At the r2SCAN+rVV10 level, monoclinic SnCl2 (tin chloride) (C2/m) shows a calculated widest gap near the Fermi level of 2.315 eV and a calculated gap between filled and empty levels of 2.315 eV. Experimentally, SnCl2 (Pnma) has a band gap of 3.9 eV.

According to DFT-r2SCAN, tetragonal BaCaOSb2Sr2 (I4mm) has a formation energy of -1.81 eV/atom.

According to DFT-r2SCAN, Ni9Ag2AuC3 (P-3m1) has a density of states within about 0.4 eV of the Fermi level of 0.766 states/eV per atom, a spin polarisation near the Fermi level of -11.63 % and a largest spin moment on one atom of 0.297 μB.

At the r2SCAN+rVV10 level, a neutral Mn vacancy (VMn) in cubic Sc-Mn-Fe compound ScMnFe4 (F-43m) (24-atom supercell) shows a density of states within about 0.4 eV of the Fermi level of 0.846 states/eV per atom, a spin polarisation near the Fermi level of -55.48 %, a net spin moment of the cell of 48.43 μB and a largest spin moment on one atom of 3.767 μB.

According to DFT-PBEsol, tetragonal Fe-Rh-Zn compound Fe4Rh5Zn (110) (P4/mmm) (8.4 Å thick film) has a surface energy of 2.23 J/m2.

At the DFT-r2SCAN level, hexagonal BTeZr2 (P63/mmc) shows an elastic constant C33 of 240.7 GPa, an elastic constant C44 of 107.0 GPa, a Poisson's ratio (Hill average) of 0.213, a longitudinal speed of sound in a polycrystal of 5.887 km/s, a transverse speed of sound in a polycrystal of 3.554 km/s and an elastic Debye temperature of 435.2 K.

At the DFT-r2SCAN level, a P-for-Te substitution (PTe) (site 2 of 2) in trigonal AsSn2Te (P-3m1) (1-in-9 replacement) shows a substitution energy of 0.72 eV.

At the DFT-PBEsol level, ilmenite NiO3Ti (remark: not the ground state) shows a lattice constant a of 5.003 Å and a lattice constant c of 13.55 Å. Experiment gives NiO3Ti (R-3) a = 5.039, c = 13.811 Å (ilmenite type).

At the DFT-r2SCAN level, an In-for-Sr substitution (InSr) in scheelite-type MoO4Sr (I41/a) (1-in-4 replacement) shows a lattice constant a of 5.375 Å, a lattice constant c of 11.81 Å, a mean distance from the doped site to its 8 nearest neighbours of 2.509 Å and a change in volume per atom of -3.111 %.

According to DFT-HSE06, the (11-20) surface of Sc2SiS (R-3m) (9.2 Å film) (remark: doubtful: this k-mesh is coarse for a metal) has a work function of 4.12 eV.

At the rVV10 level, a Bi-for-Mo substitution (BiMo) in trigonal W2TiMoS8 (tungsten titanium molybdenum sulfide) (P3m1) (1-in-4 replacement) shows a substitution energy of 5.83 eV.

According to r2SCAN+SOC, tetragonal Sr-Mg-La compound SrMg4La5 (P4/mmm) has a density of states within about 0.4 eV of the Fermi level of 1.108 states/eV per atom.

At the HSEsol level, r-Al2Ti shows a density of states within about 0.4 eV of the Fermi level of 0.326 states/eV per atom.

At the BEEF-vdW level, rhombohedral Ba-Ca-Zn-Ga compound BaCa2Zn2Ga2 (11-20) (R-3m) (11.4 Å thick film) shows a density of states within about 0.2 eV of the Fermi level of 0.595 states/eV per atom.

According to DFT-HSE06, Ti2GeO6 (C2/c) (remark: doubtful) has a hole mass (harmonic mean over directions) of 3.148 m_e.

At the DFT-HSE06 level, Ta substituting for Mo in ZrMo2O8 (C2/c) (1 in 8) shows a calculated gap between filled and empty levels of 2.834 eV, a net spin moment of the cell of 1 μB and a largest spin moment on one atom of 0.736 μB.